Calculations on the point defect F(O) (site 2 of 6) in Hf2ZrTiO8 (space group Pmm2, #25) (1 in 16) with SevenNet-l3i5+D3(BJ) (machine-learned potential) yield a substitution energy of -0.45 eV. Calculations on Ir substituting for Ru in TaRu2Al (space group P4/mmm) (1 in 16) with PBEsol yield a lattice constant a of 3.083 Å, a lattice constant c of 6.044 Å, a mean distance from the doped site to its 14 nearest neighbours of 2.836 Å and a change in volume per atom of 0.058 %. Calculations on the (100) surface of LaRhGe3 (space group I4mm) (8.8 Å film) with r2SCAN+rVV10 yield a work function of 4.17 eV. Calculations on NbMoSe4 (space group P-6m2, #187) with GFN1-xTB (tight binding) yield a density of states within about 0.4 eV of the Fermi level of 0.586 states/eV per atom. With PBEsol, we obtain for the (11-20) surface of MgCdSe2 (space group P3m1) (6.5 Å film) an electron affinity of 3.73 eV. Calculations on a (110)-oriented surface of BaWO4 (space group I41/amd, #141) (5.7 Å film) with HSE06@PBE yield a calculated band gap of 6.19 eV. Calculations on a (110)-oriented surface of sphalerite ZnSe (8.0 Å film) with HSE06@PBE yield a calculated band gap of 2.87 eV. When bulk ZnSe (F-43m) is measured, the band gap is 2.6 eV (0 K). With HSE06@PBE, we obtain for a (11-20)-oriented surface of rhombohedral GeTe (10.4 Å film) an ionization potential of 4.94 eV. With PET-OMat-S (machine-learned potential), we obtain for Sn3SiGe3C (space group R3m) a longitudinal speed of sound in a polycrystal of 4.382 km/s, a transverse speed of sound in a polycrystal of 2.450 km/s and an elastic Debye temperature of 281.9 K. With PBEsol, we obtain for Al2NP (space group P3m1, #156) a bulk modulus of 117 GPa. With PET-OMat-S (machine-learned potential), we obtain for a (010)-oriented surface of β-NaFeO2-type MgSiN2 (6.5 Å film) a surface energy of 1.93 J/m². With r2SCAN+D3(BJ), we obtain for the point defect P(S) in ordered InSe0.5S0.5 (space group P63mc, #186) (1 in 8) a lattice constant a of 3.971 Å, a lattice constant c of 16.49 Å, a mean distance from the doped site to its 3 nearest neighbours of 2.508 Å and a change in volume per atom of -0.067 %. With r2SCAN, we obtain for HfSSe (space group P3m1) a mean electron mass of 0.54 electron masses. With PBE, we obtain for a slab cut parallel to the (010) plane of TaWSi4 (about 8 Å thick ({001} on the underlying tetragonal axes), with Ge for the outermost Si) (remark: doubtful) a density of states within about 0.2 eV of the Fermi level of 0.440 states/eV per atom. Calculations on TaW2Mo2 (space group Fmm2, #42) with PET-OMAD-S (machine-learned potential) yield a volume of 15.9 Å³ per atom. With r2SCAN, we obtain for a (100)-oriented surface of HfO2 (space group P42/nmc, #137) (7.1 Å film) an electron affinity of 1.79 eV. Measurements on HfO2 (phase not stated) find an electron affinity of 2.7 eV. With PBEsol, we obtain for a (110)-oriented surface of ordered W0.6Mo0.4 (space group I4/mmm, #139) (6.7 Å film) a work function of 4.86 eV. With LDA, we obtain for Ga4In4AsP3Sb4 (space group P3m1) (remark: doubtful: it includes the strain energy of another functional's geometry) an energy of formation of -0.14 eV per atom. With GLLB-SC, we obtain for a (11-20)-oriented surface of Ga3PAs2 (space group P3m1, #156) (3.9 Å film) a calculated smallest direct gap of 2.873 eV. With r2SCAN, we obtain for the neutral point defect V(Ta) (next to 3 Ge and 7 Si) in Ta2W2Ge3Si5 (space group Pm, #6) (24-atom cell) a mean outward shift of the defect site's first shell of neighbours of -0.064 Å and a largest shift of a host atom of 0.211 Å. With r2SCAN, we obtain for the point defect Cl(O) (next to 1 Si and 2 Sn) in ordered Sn0.75Si0.25O2 (space group Cmmm, #65) (1 in 16) (remark: doubtful: it includes the strain energy of another functional's geometry) a substitution energy of 4.70 eV. Calculations on a (001)-oriented surface of AgCuSn (space group I4/mmm, #139) (12.8 Å film) with LDA yield a calculated band gap of 0.00 eV. With rev-vdW-DF2, we obtain for the neutral point defect V(Mo) in 2H-MoSe2 (24-atom cell) a calculated gap between filled and empty levels of 0.000 eV. With PBEsol, we obtain for the point defect Hg(Cd) in CdGa2GeN4 (space group I-4, #82) (under +1.5% of biaxial strain in the (001) plane, 1 in 4) a lattice constant a of 4.660 Å, a lattice constant c of 9.103 Å, a mean distance from the doped site to its 4 nearest neighbours of 2.243 Å and a change in volume per atom of 0.287 %. Calculations on the (11-20) surface of CdZn2SeTe2 (space group P3m1) (6.4 Å film) with HSE06 yield an ionization potential of 5.91 eV. Calculations on a (11-20)-oriented surface of IrCuAl4 (space group R-3m, #166) (8.3 Å film) with r2SCAN yield a density of states within about 0.2 eV of the Fermi level of 0.436 states/eV per atom. With PBE, we obtain for the neutral point defect V(F) (next to 9 F and 3 Lu) in LuF3 (space group P-3c1, #165) (24-atom cell) a net spin moment of the cell of 1 μB and a largest spin moment on one atom of 0.176 μB. With PBE+D3(BJ), we obtain for the point defect Al(Sn) in alpha-SnO (space group P4/nmm, #129) (1 in 16) a substitution energy of -1.20 eV. Calculations on a (100)-oriented surface of LuZrSb (space group I4/mmm, #139) (6.4 Å film) with r2SCAN yield a density of states within about 0.2 eV of the Fermi level of 1.098 states/eV per atom. Calculations on a 2D sheet of VMoO5 (space group P4/n, #85) (2 layers) with rVV10 yield a cleavage energy of 0.68 J/m². Calculations on a (100)-oriented surface of ordered NiGe0.5Si0.5 (space group Pmn21, #31) (5.1 Å film) with PBEsol (remark: doubtful: it includes the strain energy of another functional's geometry) yield a surface energy of 1.83 J/m². Calculations on the point defect Ni(Ga) (site 3 of 3) in In2Ga3Al2As7 (space group P1, #1) (1 in 6) with rSCAN (remark: doubtful) yield a net spin moment of the cell of 0.222 μB and a largest spin moment on one atom of 0.157 μB.